With HSE06 hybrid DFT, we obtain for Be3CO (R-3) a computed band gap of 3.08 eV.